Within r2SCAN on HSE06 geometries, N at the O position paired with an O vacancy (N_O–V_O) in hexagonal La₂O₃ (charge 0, spin 1/2, on the O site with 6 La at a mean 2.73 Å and the O site with 4 La at a mean 2.39 Å, about Cs symmetry, nucleus: La with 7 O at 2.35 to 2.75 Å, 3.82 Å from the atom with the most spin, mean of 2 alike) (remark: the isotropic part lacks core polarization) is found to have an isotropic hyperfine constant a_iso of ¹³⁹La of 11.0 MHz and an anisotropic ¹³⁹La hyperfine coupling constant b (A∥ = a + 2b) of 0.17 MHz.